rhombohedral NaYSSe in R3m, +4.5% shear strain between [0001] and [1-100] by LDA => median energy of the optical transitions 5.374 eV
tetragonal Cs2AlH4F in P4/mmm by r2SCAN => median energy of the optical transitions 9.510 eV
monoclinic tantalum(V) oxide (Ta2O5) in C2/m, at 3 GPa by TM => median energy of the optical transitions 6.641 eV
trigonal Pb2Cd3SnSe6 in P3m1 by LAK => median energy of the optical transitions 3.175 eV
cubic lead(II) selenide (PbSe) in I-43m by TASK => median energy of the optical transitions 5.935 eV
cubic Pb2FeH6 in Fm-3m by HSE06+BSE => median energy of the optical transitions 4.656 eV
rhombohedral lead metastannate (PbSnO3) in R3c by HSE06+BSE => median energy of the optical transitions 6.136 eV
trigonal Pb2H3Cl in P-3m1 by r2SCAN => median energy of the optical transitions 4.439 eV
BS in P-3m1 by r2SCAN+D3(BJ) => median energy of the optical transitions 7.458 eV
monoclinic Pb2SnZnS4 in Pm by TASK => median energy of the optical transitions 5.885 eV
chalcopyrite CuBSe2, +1% biaxial strain in the (100) plane, other dimensions held by r2SCAN => median energy of the optical transitions 4.966 eV, energy relative to the unstrained cell 2.158 meV/atom, mean in-plane stress, positive in tension 2.103 GPa
CdGaSiN3 in Cc, on the lattice of ZnGaSiN3 by PBEsol => median energy of the optical transitions 8.193 eV
trigonal Sr2SH2 in P-3m1, +2.25% shear strain between [1-100] and [0001] by PBEsol => median energy of the optical transitions 6.349 eV, energy relative to the unstrained cell 1.026 meV/atom, shear stress 0.722 GPa
CdZrSi2O7 in C2 by optB86b-vdW => median energy of the optical transitions 9.737 eV
CdI2-type silicon disulfide in P-3m1 by r2SCAN+D4 => median energy of the optical transitions 6.910 eV, energy relative to the I4/mcm structure 93.27 meV/atom
tetragonal La2S2Te in I4/mmm by r2SCAN => median energy of the optical transitions 4.462 eV
cubic SiC2N4 in Pn-3m, +3.6% biaxial strain in the (111) plane by TASK => median energy of the optical transitions 7.707 eV
ScAl6GaN8 in P3m1 by PBEsol => median energy of the optical transitions 7.765 eV
orthorhombic ScB3N4 in Amm2, Ima2 order by PBEsol => median energy of the optical transitions 3.925 eV
IrAsTe in Pca21, -1.5% uniaxial strain along [010] by r2SCAN => median energy of the optical transitions 3.769 eV, energy relative to the unstrained cell 4.289 meV/atom, uniaxial stress, positive in tension -4.608 GPa
rhombohedral VCoNiSi3 in R3m, +2.25% uniaxial strain along [1-100] by TASK => median energy of the optical transitions 2.802 eV
cubic lithium orthoniobate (Li3NbO4) in I-43m by r2SCAN => median energy of the optical transitions 8.944 eV
monoclinic Ca2ZrPbO6 in P21/c by PBEsol => median energy of the optical transitions 7.110 eV
hexagonal diamond silicon by HSE06+BSE => median energy of the optical transitions 4.050 eV
Ca4Al2Ge2AsP in Pm by r2SCAN => median energy of the optical transitions 3.282 eV
cubic LiNbCoAl in F-43m, -0.8% uniaxial strain along [110] by HSE06+BSE => median energy of the optical transitions 2.601 eV
orthorhombic CdGeMg2O4 in Pmm2, on the lattice of CdSnMg2O4 by HSE06+BSE => median energy of the optical transitions 4.226 eV
triclinic BaAg2SnSe3Te in P1, -1% biaxial strain in the (001) plane by r2SCAN => median energy of the optical transitions 4.459 eV, energy relative to the unstrained cell 1.006 meV/atom, mean in-plane stress, positive in tension -0.482 GPa
Cu2CdSiSe2Te2 in C2, on the lattice of Cu2CdSiS2Te2 by PBEsol => median energy of the optical transitions 3.723 eV
K2Au2SnTe4 in C222 by r2SCAN => median energy of the optical transitions 3.038 eV
rhombohedral CaZnCdSeO6 in R3 by HSE06 => median energy of the optical transitions 11.27 eV
LiNbO3-type zinc metagermanate in R3c, -1.6% biaxial strain in the (11-20) plane by PBEsol => median energy of the optical transitions 9.140 eV, energy relative to the unstrained cell 6.233 meV/atom, mean in-plane stress, positive in tension -6.425 GPa